Computed values

Task: estimate the r2SCAN meta-GGA result for Y3GaC (Pm-3m).
Answer: volume per atom 23 Å³ per atom

Task: estimate the r²SCAN+U result for Ca3Fe2Hf2SiO12 (I41/acd).
Answer: net magnetization 0.0 μ_B/atom